DFT results

PBEsol in Quantum ESPRESSO on r²SCAN+rVV10 geometries run on hexagonal wurtzite AlN(0001) slab between the Ti-terminated (111) surfaces of two TiN electrodes shorted together, t_FE = 8 cation layers, TiN (rock salt) strained to the FE, abrupt interfaces, single domain (remark: the same calculation in HSE06 missed its lab check; sensitive to spin) finished: electron barrier (interface that the polarization points away from) = 1.80 eV, electron barrier (interface that the polarization points toward) = 2.08 eV, hole barrier (interface that the polarization points away from) = 2.42 eV, hole barrier (interface that the polarization points toward) = 2.13 eV
RPBE//rev-vdW-DF2 run on an adlayer of CHC on Si-terminated NiSi2(111), 1.15 nm² cell (remark: not checked against measurements; the surface itself rearranges) finished: mean formation energy per adsorbate (6.1 per nm², against CH4(g) and H2(g)) = 4.16 eV, mean formation energy per adsorbate (7.8 per nm², against CH4(g) and H2(g)) = 4.28 eV, mean formation energy per adsorbate (8.7 per nm², against CH4(g) and H2(g)) = 4.37 eV, mean formation energy per adsorbate (13.0 per nm², against CH4(g) and H2(g)) = 4.57 eV
rev-vdW-DF2 run on CH2CHCH on the (111) surface of iridium finished: shortest bond from adsorbate C to surface Ir = 2.02 Å, longest C-H bond length within the adsorbate = 1.11 Å, longest C-C bond length within the adsorbate = 1.49 Å
PBE0-D3(BJ)//ωB97X-D3(BJ) run on the gas-phase dissociative ionization e⁻ + Si(OH)(OtBu) → Si(OtBu)⁺ + OH + 2 e⁻ (remark: not checked against measurements) finished: thermochemical threshold energy at 0 K = 11.09 eV
DFT (PBEsol) run on Ge(100)-(2×1):H,OH (one of each per dimer, OH at the same end of every dimer in a row), band of the torsion of OH bonded to Ge (one mode per cell) at the reacting site after the step O-H* + HfCl4 → O-HfCl3* + HCl, A_cell = 1.3 nm² (remark: not checked against measurements; the product may have lower forms; rough, from few k-points) finished: infrared intensity (per cell, summed over both in-plane directions) = 260 km/mol
HSE06-D3//r²SCAN+rVV10 run on AlMe2Cl adsorbed on Si(111), with one OH on each top Si atom, coverage 0.87 per nm², intact (remark: not checked against measurements; an idealized termination; counts from the monomer, though the vapour can be largely dimers) finished: adsorption energy (negative if bound) = -1.60 eV
CCSD(T)//ωB97X-D3(BJ) run on gas-phase ion-pair formation e⁻ + AlMe2(SiH3) → AlMe(SiH3)⁺ + CH3⁻ + e⁻ (remark: not checked against measurements) finished: thermochemical threshold energy at 0 K = 9.61 eV
DFT (r2SCAN) run on low-density a-InGaZnO4 (ρ = 4.75 g/cm³), In atom (neighbours O at 2.12, 2.12, 2.16, 2.20 and 2.20 Å; nearest metal Zn at 2.98 Å; 5.64 Å from the defect) at an O vacancy holding one H (charge 0; as H on metal; the missing O was bonded to 2 Ga and 1 Zn; nearest metals Zn at 1.7 Å, Ga at 1.7 Å, Ga at 2.7 Å, Ga at 3.6 Å and In at 3.8 Å) (remark: not checked against measurements; a learned potential made the glass; it may ionize in a larger cell; this method's Ga and In couplings were 30 to 70% too small in two measured radicals; the isotropic part lacks core polarization; this form is never the stable one in HSE06) finished: isotropic ¹¹⁵In hyperfine coupling = 439 MHz, principal ¹¹⁵In hyperfine value (smallest in size) = 424 MHz, principal ¹¹⁵In hyperfine value (middle in size) = 425 MHz, principal ¹¹⁵In hyperfine value (largest in size) = 468 MHz
r²SCAN+rVV10 run on organosilica glass (SiCOH) with equimolar CH3 and Si (model composition Si22C22O33H66), reaction Si-O + HBr → Si-Br + H-O of one molecule with one Si-O bond, one typical bond, r = 1.63 Å, θ(Si–O–Si) = 148°, nearest neighbors of attacked Si: 3 O and 1 C, of leaving O: 2 Si (remark: this method missed its lab check on reaction energies; the glass is a bond-switching model) finished: reaction energy (from the free gas and the empty glass, negative if favourable) = 0.45 eV
r²SCAN + Boltzmann transport with a constant relaxation time run on La3TiBi5 (P63/mcm), r2SCAN structure (remark: this method missed its lab check on Hall coefficients for a constant mean free path; without dispersion, so weakly bound layers or chains may lie too far apart; the mean Hall coefficient's sign depends on the scattering that is assumed; so anisotropic that a polycrystal's value can lie far from the mean) finished: ordinary weak-field Hall coefficient at 295 K (negative if electron-like) (field along a) = 11.0 ×10⁻¹⁰ m³/C, ordinary weak-field Hall coefficient at 295 K (negative if electron-like) (field along c) = -9.33 ×10⁻¹⁰ m³/C, ordinary weak-field Hall coefficient at 295 K (negative if electron-like) (averaged over directions) = 4.21 ×10⁻¹⁰ m³/C
DFT (r2SCAN) run on a stack of nitrided GeO2 on Ge(001), interface 1 (remark: one small model of the interface; the same calculation in HSE06 missed its lab check) finished: valence band offset (VBM of Ge less that of amorphous GeO2) = 2.81 eV, conduction band offset (CBM of amorphous GeO2 less that of Ge) = 0.86 eV
DFT (PBEsol) run on bare AlN(10-10), band of the C-H stretch of CH3 bonded to Al and Si (one mode per cell) at the reacting site after the step SiMe3(NMe2) → SiMe3* + NMe2*, A_cell = 0.9 nm² (remark: not checked against measurements; the product may have lower forms) finished: infrared intensity (per cell, field normal to the surface) = 0.0 km/mol
CCSD(T)//ωB97X-D3(BJ) run on gas-phase dissociation GaH3(NCMe) → GaH2(NCMe) + H, NCMe: acetonitrile (remark: not checked against measurements) finished: bond dissociation energy at 0 K = 3.53 eV
r²SCAN ΔSCF on r²SCAN+rVV10 geometries run on bare Cu(111), N atom (bonded to 2 N, and to Cu of the surface) of intact adsorbed benzotriazole, coverage 1.14 per nm² (remark: not checked against measurements) finished: core-level N 1s binding-energy shift (relative to N bonded to 2 N in gaseous benzotriazole, after adding the adsorbate-free surface's work function) = -1.27 eV, initial-state part of the N 1s shift (relative to N bonded to 2 N in gaseous benzotriazole, after adding the adsorbate-free surface's work function) = 2.41 eV, final-state (screening) part of the N 1s shift (relative to N bonded to 2 N in gaseous benzotriazole, after adding the adsorbate-free surface's work function) = -3.68 eV
DFT (r2SCAN) run on non-crystalline In-Zn oxide of metal composition In:Zn = 1:1, In atom (bonded to 5 O; 2.73 Å from the defect) at an O vacancy (charge 0; the missing O was bonded to 3 In and 1 Zn; nearest metals Zn at 1.9 Å, In at 2.1 Å, In at 2.2 Å, In at 2.7 Å and Zn at 3.3 Å) (remark: such values missed their lab check, which had only other elements; a learned potential made the glass; the structure isn't a minimum in HSE06; it may ionize in a larger cell) finished: quadrupole coupling C_Q of ¹¹⁵In = -267 MHz, field-gradient asymmetry η = 0.47
PBEsol at r²SCAN's lattice run on α-quartz silica (#154), Li_i–C_Si, charge -1, C1 symmetry, local vibrational mode: the highest of 3, mainly a stretch of O-C (remark: its lab check passed, but had no case like this) finished: harmonic wavenumber = 1269 cm-1